Calculated properties

At the HSE06 on r2SCAN+rVV10 geometries level, the polar Pca2₁ phase of Hf₀.₅Zr₀.₅O₂ with 12.5 cat.% La and compensating vacancies on 3.12% of O sites ((001) thin film, in-plane biaxial strain 0%, one Hf₁₄Zr₁₄La₄O₆₂ quasirandom supercell, homogeneous ferroelectric switching with the path passing through the tetragonal polymorph) (remark: not checked against measurements; the tetragonal structure is distorted; the reversed state isn't stable) shows a barrier to reach the tetragonal phase of 6.3 meV per formula unit.